First-principles data

We ran r2SCAN meta-GGA on tetragonal CaMn4Ge6 (#121) (remark: doubtful) and found that its E_f is -0.05 eV per atom.

When tetragonal VMoNi8 (#83) is calculated with SCAN (remark: doubtful: it includes the strain energy of another functional's geometry), the E_f is -0.09 eV per atom.

We ran LAK on Cd4HgSeTe4 (Imm2) (remark: doubtful: it includes the strain energy of another functional's geometry) and found that its E_f is -0.51 eV per atom.

When monoclinic Sc4Te4Se (#12) is calculated with DFT (PBEsol), the E_f is -1.35 eV per atom.

We ran PET-MAD-S 1.6 (machine-learned potential) on monoclinic ordered Hf0.25Zr0.75Se3 (#8) (remark: doubtful: it includes the strain energy of another functional's geometry) and found that its E_f is -1.22 eV per atom.

We ran HSE06 hybrid DFT on monoclinic Ba5SnS6 (#12) and found that its E_f is -1.95 eV per atom.

When orthorhombic HfZr2Ti3Sn3 (#38) is calculated with DFT-LDA (remark: doubtful: it includes the strain energy of another functional's geometry), the E_f is -0.47 eV per atom.

When orthorhombic LaIr2SiGe (#24) is calculated with SOGGA (remark: doubtful: it includes the strain energy of another functional's geometry), the E_f is -0.94 eV per atom.